Calculations on a silicon vacancy neighboring fluorine at an interstitial site ($\mathrm{V_{Si}}$–$\mathrm{F_{i}}$) in 4H-carborundum (P6$_{3}$mc, no. 186) (on the hexagonal site of Si, net spin 0 μB at charge +1 and 1 μB at charge 0) with HSE06 (remark: the same atoms are lower as another defect; the spin is unsure) yield an offset ΔQ of the potential energy curve minima for charge states +1 and 0 of 1.16 amu^½ Å and a max. atomic displacement, +1/0 of 0.20 Å.